DFT results

According to DD-PBE0 on HSE06 geometries, interstitial N in wurtzite ZnO (P63mc) (charge +2, spin 1/2, about Cs symmetry, nucleus: Zn with 4 O at 1.93 to 2.15 Å, 2.88 Å from the atom with the most spin, mean of 2 alike) (remark: this charge is never the stable one) has a CQ(⁶⁷Zn) of 34.4 MHz and a Voronoi spin population of the atom of 0.007 electrons.
At the r²SCAN on HSE06 geometries level, Zn on Ga's site in InGaZnO4 (P2/m) (Ga and Zn ordered in rows, charge 0, spin 1/2, about Cs symmetry, nucleus: Zn with 5 O at 1.96 to 2.17 Å, 2.07 Å from the atom with the most spin, mean of 2 alike) shows a CQ(⁶⁷Zn) of 15.2 MHz and a Voronoi spin population of the atom of 0.010 electrons.
According to hybrid DFT (HSE06), a Fe–Zn defect pair (Fe_i–Zn_Si) in diamond cubic Si (Fd-3m) (charge -1, spin 3/2, about C3v symmetry, nucleus: Zn with 4 Si at 2.29 to 2.42 Å and 1 Fe at 2.46 Å, part of the defect, 2.46 Å from the atom with the most spin) has a CQ(⁶⁷Zn) of -22.9 MHz, a ηQ of 0.00, a Voronoi spin population of the atom of 0.032 electrons, a PAW-sphere s spin population of the atom of -0.002 electrons, a p-projected spin magnetization within the atom's PAW sphere of 0.012 electrons and a d-projected spin magnetization within the atom's PAW sphere of 0.002 electrons.